Computed values

We ran LC-ωPBE-D3(BJ)/SMD//B3LYP-D4 on the aqueous-phase reaction between SiF(OH)2(CH3) and H2O forming CH4 and SiF(OH)3 (undissociated molecules at 1 mol/L in pure water, no explicit solvent) (remark: checked against only a few measurements) and found that its reaction free energy at 25 °C is -89.0 kJ mol⁻¹.
When antipolar orthorhombic (Pbca) ZrO2 with Ce on 12.5% of the cation sites, with the dopants filling adjacent cation planes in turn, normal to the polar phase's c axis (stress-free, Zr28Ce4O64 cell) is calculated with PBEsol (remark: not checked against measurements), the relative energy with respect to the ferroelectric Pca2_1 phase is -7.5 meV per formula unit.
When splitting of chemisorbed SiH2Cl2 into adsorbed SiH2Cl and a chlorine adatom on Si-terminated Mo5Si3(110) is calculated with RPBE//rev-vdW-DF2 (remark: not checked against measurements), the reaction energy with each species adsorbed separately is -0.80 eV.
We ran scalar-relativistic MP2 on an isolated pair of neutral Rh and Hf atoms (lowest electronic state found, head-on collision, by centre-of-mass energy) (remark: not checked against measurements) and found that its r_min at 300 eV is 0.933 Å and its r_min at 1000 eV is 0.712 Å.
When an O atom (bonded to 2 In, 1 Ga and 1 Zn at 2.04 to 2.16 Å) in melt-quenched amorphous InGaZnO4 (quench rate 270 K/ps) (defect-free, quenched sample 1) is calculated with r2SCAN (remark: such values missed their lab check; a learned potential made the glass), the ¹⁷O NMR quadrupolar coupling parameter C_Q is -1.84 MHz and the quadrupolar asymmetry parameter ηQ is 0.63.
We ran PBEsol ΔSCF on r2SCAN+rVV10 geometries on an N atom (in Cl3H3MoN2; bonded to H, N and Mo) of the adsorbed product of the step N-MoCl4* + N2H4 → N-MoCl3(NHNH2)* + HCl (earlier: MoCl5 binds at N-H and loses Cl as HCl) on β-Si3N4(0001) with 6.0 NH2 and 6.0 NH per nm² (coverage 0.67 per nm²) (remark: its lab check passed, but had no case like this; the product may have lower forms) and found that its N 1s binding energy (referenced to the vacuum level of the adsorbate-free surface, calibrated to one measured line) is 402.31 eV and its ΔBE(N 1s) vs. the substrate peak is 1.76 eV.
When the gas-phase ion-pair formation e⁻ + HfCp2(OH) → HfCp2⁺ + OH⁻ + e⁻ is calculated with r2SCAN-D4//ωB97X-D3(BJ) (remark: not checked against measurements), the thermodynamic threshold energy at 0 K is 9.21 eV.
We ran B2GP-PLYP-D3(BJ)//ωB97X-D3(BJ) on the gas-phase dissociative electron attachment e⁻ + tBuF → tBu + F⁻ (parent molecule: tert-butyl fluoride) (remark: not checked against measurements) and found that its thermodynamic threshold energy at 0 K is 1.51 eV.
When *CH3OH → *CH2OH + *H over Ru(0001) is calculated with optB88-vdW//rev-vdW-DF2 (remark: the same calculation in rev-vdW-DF2 missed its lab check), the transition-state energy relative to the adsorbed reactant is 0.77 eV and the saddle-point energy with respect to the gaseous reactant is -0.01 eV.
We ran transition-state theory on HSE06-D3(BJ)//r2SCAN+rVV10 on the reaction [C2H5O]* + Ru(EtCp)2 → EtCp* + [C2H5O]Ru(EtCp) (Ru(EtCp)2 = bis(ethylcyclopentadienyl)ruthenium) at a full inhibitor layer of ethanol (bound by EtOH + OH* → C2H5O* + H2O; 5.4 per nm²), less one molecule per cell, on non-crystalline Al2O3 with 7.2 surface OH groups per square nanometer (1.11 nm² cell, gas at 10 Pa) (remark: not checked against measurements; a higher saddle may lie on the way; from a constrained structure, not a true saddle; one patch of a glass that a learned potential made; the products lie above the transition state; the slab has a lower form; with estimated vibrations) and found that its lg(k/s⁻¹) for the reaction starting from the adsorbed state, 250 °C is -31.7.
We ran rev-vdW-DF2//r2SCAN+rVV10 on the reaction pyridine → C5H4N* + H* (by C-H scission, with the H going to the surface's N) on bare TiN(100) (1.16 nm² cell) (remark: not checked against measurements; its electronic state is in doubt) and found that its reaction energy from the separated reactants to the adsorbed products is 0.01 eV.
We ran ωB97M(2)//PBE0-D3(BJ) on the gas-phase reaction Mo(Me-amd)3 + NH3 → Mo(NH2)(Me-amd)2 + HMe-amd (Me-amd: N,N'-dimethylacetamidinato) (remark: not checked against measurements; the saddle lies below the separated products; the reactants first form a complex; the barrier from the reactants' complex may be much higher) and found that its enthalpy of activation at 298 K (one step, relative to separated reactants) is -14.0 kJ mol⁻¹.
We ran r2SCAN on the aluminum self-interstitial (Al_i) in AlMo3 in Pm-3n, #223 (remark: a host atom left its site as it relaxed; another form may be the real one) and found that its relaxation volume V_rel calculated with a supercell of 216 lattice sites is 22.9 Å^3 and its d_min(defect–Mo) is 2.21 Å.
We ran HSE06 on a nitrogen–silicon divacancy (VN–VSi) in sinoite (disilicon dinitride oxide) (charge +1, spin 1, about C1 symmetry, nucleus: Si with 1 O at 1.62 Å and 3 N at 1.72 to 1.74 Å, 1.72 Å from the atom with the most spin, mean of 2 alike) (remark: the isotropic part lacks core polarization) and found that its isotropic part of the ²⁹Si hyperfine tensor is 15.7 MHz and its axial component b of the ²⁹Si hyperfine tensor (A∥ = a + 2b) is -0.30 MHz.
We ran HSE06 on r2SCAN geometries on slip by 1/3[-12-10] on (10-10) in AlN in P63mc (between atomic planes 1.79 Å apart, with 10×10²⁰ free holes per cm³) (remark: not checked against measurements; the cell has little or no gap) and found that its unstable stacking fault energy γ_usf with relaxation only normal to the slip plane is 2694 mJ/m².
We ran PBE0-D3(BJ) on the gas-phase reaction As(NMe2)3 + H2O → As(NMe2)2(OH) + HNMe2 (remark: not checked against measurements) and found that its 298 K reaction enthalpy is -15.2 kJ mol⁻¹ and its reaction entropy ΔSr (298 K, 1 bar) is 31 J/(mol K).